Mo3VS6Se2 (Cm), neutral Se vacancy (site 2 of 2), 24-atom cell, from the pure elements
functional: rVV10
formation energy E_f: 2.61 eV

tetragonal indium gallium aluminum nitride InGa5Al2N8 (P-42m), neutral In self-interstitial (In(i)), 32-atom supercell, referenced to the pure elements
functional: r²SCAN
formation energy E_f: 10.26 eV

tetragonal intermetallic Hf2PdAg3 (P4mm), neutral Ag vacancy (V(Ag)) (next to 4 Ag, 5 Hf and 1 Pd), 24-atom supercell, referenced to the pure elements
functional: optB88-vdW
remark: doubtful: it includes the strain energy of another functional's geometry
formation energy E_f: 1.22 eV

tetragonal potassium sodium mercury telluride KNaHgTe2 (I-4m2), neutral K vacancy (V(K)), 25-atom supercell, referenced to the pure elements
functional: r²SCAN
formation energy E_f: 3.09 eV